First-principles data

[r2SCAN+rVV10] C12H9Cl4NO2 (#2): energy separation between the two highest valence bands = 0.12 eV
[r2SCAN+rVV10] C8H15B9O2Ru (P21): energy separation between the two highest valence bands = 0.00 eV
[r2SCAN+rVV10] HS2IO8 (#14): energy separation between the two highest valence bands = 0.00 eV
[DFT (r2SCAN)] KH4C2PO6 (#4): energy separation between the two highest valence bands = 0.00 eV
[r2SCAN+rVV10] RbK2SeF (P4/mmm): energy separation between the two highest valence bands = 0.00 eV
[r2SCAN+rVV10] C10H10Br2CdN2S2 (#43): energy separation between the two highest valence bands = 0.00 eV
[r2SCAN+rVV10] C11H21NO7 (P21): energy separation between the two highest valence bands = 0.00 eV
[r2SCAN+rVV10] Fr2GaAlSe4 (#5): energy separation between the two highest valence bands = 0.24 eV
[r2SCAN+rVV10] SiSF2 (Pnna): energy separation between the two highest valence bands = 0.00 eV
[r2SCAN+rVV10] Sr12Bi4PN3 (#229): energy separation between the two highest valence bands = 0.00 eV
[r2SCAN+rVV10] C13H14FIN2 (#2): energy separation between the two highest valence bands = 0.10 eV
[r2SCAN+rVV10] Rb4OICl (Cmcm): energy separation between the two highest valence bands = 0.00 eV
[r2SCAN+rVV10] Ga2SbOCl7 (P21/m): energy separation between the two highest valence bands = 0.00 eV
[DFT (r2SCAN)] CaZn(SO4)2 (#147): energy separation between the two highest valence bands = 0.00 eV
[DFT (r2SCAN)] MgGa2SiAs4 (#121): energy separation between the two highest valence bands = 0.03 eV
[DFT (r2SCAN)] Li4PbPtO6 (#5): energy separation between the two highest valence bands = 0.11 eV
[r2SCAN+rVV10] Cs10Te4Se (I4/m): energy separation between the two highest valence bands = 0.00 eV
[DFT (r2SCAN)] SnOF2 (P21): energy separation between the two highest valence bands = 0.00 eV
[DFT (r2SCAN)] KInP2S7 (C2): energy separation between the two highest valence bands = 0.20 eV
[r2SCAN+rVV10] C15H21N2P (#2): energy separation between the two highest valence bands = 0.01 eV
[DFT (r2SCAN)] beta-HfB2O5: energy separation between the two highest valence bands = 0.00 eV
[DFT (r2SCAN)] Ac3Al5SnO14 (#150): energy separation between the two highest valence bands = 0.00 eV
[DFT (r2SCAN)] CeMg2TiN4 (#31): energy separation between the two highest valence bands = 0.01 eV
[r2SCAN+rVV10] RbSmS4 (#125): energy separation between the two highest valence bands = 0.74 eV